ordered Mg₀.₅Zn₀.₅Se (P6₃mc) / SevenNet-l3i5 (machine-learned potential) / elastic stiffness constant C44: 14.32 GPa / Poisson's ratio from the Hill-averaged bulk and shear moduli: 0.342 / polycrystalline longitudinal elastic wave velocity vl: 4.183 km s⁻¹ / speed of sound (shear waves, polycrystal): 2.048 km s⁻¹ / Debye temperature (elastic): 233.0 K
ordered Hf₀.₆Zr₀.₄S₂ (C2/m), nanosheet, 2L / PBE+D3(BJ) / mean distance to the closest neighbouring atom: 2.540 Å / out-of-plane distance between the outermost atoms: 8.689 Å / average layer spacing d_avg: 5.770 Å
Al4P3As (R3m) / DFT-PBE / bulk modulus B: 79 GPa
PdNiGe (P4/nmm) / DFT-PBE (remark: doubtful: it includes the strain energy of another functional's geometry) / ΔHf: -0.4 eV/atom
orthorhombic Mo₂C (001) surface, 5.2 Å thick film / DFT-PBE / work function φ: 3.3 eV [experiment: Mo2C (phase not stated): work function = 4.74 eV]
ordered ZrGe₀.₅Si₀.₅O₄ (P-4m2), neutral Ge_Zr defect, 24-atom host supercell / DFT-HSE06 / calculated largest spacing between adjacent energy levels near the Fermi level: 5.678 eV / calculated HOMO-LUMO gap: 5.678 eV
MoVS₄ (P-3m1), P_S defect (site 3 of 4), dopant: P, 4.17% / optB86b-vdW / D(E) averaged from about 0.4 eV below to about 0.4 eV above EF: 0.340 states/eV per atom / near-EF spin polarization: -6.77 % / total spin magnetic moment of the cell: 4.074 Bohr magnetons / maximum atom-resolved spin moment: 0.628 Bohr magnetons
VPBr (P3m1), nanosheet, 1L / PBE+D3(BJ) (remark: doubtful) / work function φ: 5.1 eV